formula & case & method & remark & result \\
\hline
reaction WSCl$_3$⁺(g) → WCl$_3$(g) + S⁺(g) & - & ωB97M-V//ωB97X-D3(BJ) & not checked against measurements & 0 K dissociation energy 7.32 eV \\
reaction P2* → 2 P* on Ni-terminated δ-Ni2Si(100) (axes b < a < c) & - & harmonic transition-state theory on rev-vdW-DF2 & this method missed its lab check on barriers; the saddle has no imaginary mode on a rigid slab; the barrier may be too low, as DFT didn't follow the whole path & lg(k$_{fwd}$/s⁻¹) at 200 °C 10.3; lg(k$_{fwd}$/s⁻¹) at 300 °C 10.7; lg(k$_{fwd}$/s⁻¹) at 400 °C 11.1 \\
an isolated pair of neutral As and Xe atoms & lowest electronic state found, spin-unrestricted & scalar-relativistic r2SCAN & - & expectation value of the total spin-squared operator S² at r = 0.7 Å 3.76; expectation value of the total spin-squared operator S² at r = 0.8 Å 0.77; expectation value of the total spin-squared operator S² at r = 0.9 Å 0.76; expectation value of the total spin-squared operator S² at r = 1 Å 0.76; expectation value of the total spin-squared operator S² at r = 1.1 Å 0.76; expectation value of the total spin-squared operator S² at r = 1.2 Å 0.76 \\
second intermediate in the aqueous cleavage of the Si-Si bond of SiH2(OH)-Si(SiH3)2GeH3 (a cluster model of SiGe) by HF & 3 further explicit waters, etchant at 1 mol/L, associative path; at this point: with the bond broken and a new group on the center & ωB97M-V/SMD//B3LYP-D4 & - & net atomic charge of the silicon centre from intrinsic atomic orbitals 1.45 e; q$_{IAO}$(leaving Si) -0.44 e; WBI(Si–F, new bond) 0.61 \\
(0001) face of ruthenium with atomic oxygen adsorbed in one of every four hcp hollows (2×2 periodicity) & bis(cyclopentadienyl)ruthenium adsorbed, lateral cell area: 1.01 nm² & r2SCAN+rVV10 & not checked against measurements & adsorption energy for molecular (undissociated) adsorption, negative if favourable -1.11 eV \\
bare RuAl(110) & O atom (bonded to N, and to Ru of the surface) of intact adsorbed N2O, coverage 1.00 per nm² & r2SCAN ΔSCF on r2SCAN+rVV10 geometries & not checked against measurements; at best metastable, as a reacted form is lower & ΔBE(O 1s) vs. O bonded to N in N$_2$O(g) (adsorbate-free surface work function Φ added) -6.84 eV; initial-state part of BE(O 1s) + Φ(adsorbate-free surface) − BE(1s of N-bonded O in N$_2$O gas) -1.58 eV; final-state relaxation contribution to the O 1s chemical shift from oxygen bonded to nitrogen in the free N$_2$O molecule, vacuum-referenced by adding the adsorbate-free surface's work function -5.26 eV \\
the gas-phase dissociative electron attachment e⁻ + ZnCl(StBu) → ZnCl⁻ + StBu & - & ωB97M-V//ωB97X-D3(BJ) & not checked against measurements & thermochemical threshold at 0 K 1.25 eV \\
amorphous InGaZnO4 & In atom (bonded to 6 O; 3.71 Å from the defect) at interstitial H (charge -1; as H on metal; nearest metals Zn at 1.7 Å, In at 1.8 Å, Zn at 2.8 Å, In at 2.8 Å and Ga at 2.9 Å) & HSE06 on r2SCAN geometries & such values missed their lab check, which had only other elements; a learned potential made the glass; usually not the lowest form at this charge & quadrupole coupling constant C_Q of ¹¹⁵In -337 MHz \\
dicobalt hexacarbonyl tert-butylacetylene adsorbed on Si0.5Ge0.5(100)-(2×1), with one H on each dimer atom & molecular adsorbate, areal density 0.41 nm⁻² & rev-vdW-DF2//r2SCAN+rVV10 & not checked against measurements; one random arrangement of the alloy & E$_{ads}$ (negative for stable adsorption) -0.53 eV \\
hydrolytic cleavage of the silicon–carbon bond of the low-k organosilicate model compound Si(CH$_3$)$_2$(OH)-CH$_3$ by H$_3$O⁺ in aqueous acid & explicit solvation by 3 extra waters, 1 molar etchant, dissociative channel & LC-ωPBE-D3(BJ)/SMD//B3LYP-D4 & this method missed its lab check; no saddle was found, so a constrained structure stands in for it; probably too high, as the hydronium must stay beside the bond & ΔG‡ of TS3 for Si–O formation with H transfer at 25 °C, measured from the separated reactants 135.8 kJ mol⁻¹ \\
gas-phase dissociative ionization e⁻ + Zr(OMe)2 → Zr(OMe) + OCH3⁺ (rearranged) + 2 e⁻ & - & B2GP-PLYP-D3(BJ)//ωB97X-D3(BJ) & not checked against measurements; a ground state's spin is unsure; spin-contaminated & thermochemical threshold at 0 K 12.15 eV \\
breakdown of surface-bound Al(CH$_3$)$_3$ to adsorbed Al(CH$_3$)$_2$ and CH$_3$ fragments on Al-terminated θ-CuAl$_2$(001) already covered by 2.2 × 10¹⁴ acac ligands/cm² & 1.83 nm² cell, acac: acetylacetonate & r2SCAN+rVV10//rev-vdW-DF2 & the same calculation in rev-vdW-DF2 missed its lab check on clean surfaces' barriers; the surface itself rearranges; the layer rearranges into a higher form than its reference, and a lower one may exist; the layer has a lower arrangement that the search missed; the barrier may be too low, as DFT didn't follow the whole path; getting through the layer probably has a higher barrier & transition-state energy relative to the separately adsorbed products 1.57 eV \\
dissociative (e,2e) reaction of gas-phase WOCl$_2$ leading to neutral WOCl and the Cl⁺ ion & - & ωB97M-V//ωB97X-D3(BJ) & not checked against measurements; a ground state's spin is unsure & thermochemical threshold at 0 K 17.67 eV \\
bare Mo(110) surface & Si atom (in SiH; bonded to H, and to 3 Mo of the surface; one of 2 alike) of the adsorbed product of the step Si2H6 → SiH3* + SiH3*, adsorbate coverage of 0.89 per nm² & r2SCAN ΔSCF on r2SCAN+rVV10 geometries & not checked against measurements; the product may have lower forms & E$_B$(Si 2p3/2) + Φ(adsorbate-free surface) − E$_B$(Si 2p3/2, Si bonded to 3 H and Si in Si$_2$H$_6$ gas) -2.19 eV; Si 2p3/2 core-level shift in the initial-state approximation (referenced to Si bonded to 3 H and Si in gas-phase Si$_2$H$_6$, with the pre-adsorption work function added) 1.01 eV; final-state contribution to the Si 2p3/2 core-level shift relative to Si bonded to 3 H and Si in gas-phase Si$_2$H$_6$ after adding the work function of the adsorbate-free surface -3.20 eV \\
bond scission in a free RhO(OH)$_2$ molecule to form RhO(OH) and OH & - & ωB97M-V//ωB97X-D3(BJ) & not checked against measurements & bond cleavage energy at 0 K 2.85 eV \\
electron-impact cracking of OAc gas to CO$_2$⁺ + CH$_3$ + 2e⁻ & parent molecule: the neutral radical of the acetato ligand & CCSD(T)//ωB97X-D3(BJ) & not checked against measurements & thermochemical threshold at 0 K 13.06 eV \\